We ran MACE-MPA-0 (machine-learned potential) on In2 N4 Sc1 Y1 (space group No. 74) (62% unlike-species pairs, Imma ordering) and found that its volume is 13.1 Å³ per atom.

We ran DFT (PBEsol) on Mo1 O12 W3 (space group No. 99) ((001) plane strained biaxially by +1%) and found that its volume is 14.1 Å³ per atom.

When Hf3 O8 Zr1 (space group No. 121) is calculated with DFT (PBE), the volume is 11.3 Å³ per atom.

When C2 Si1 Ta1 (space group No. 156) is calculated with DFT (PBEsol), the volume is 12.2 Å³ per atom.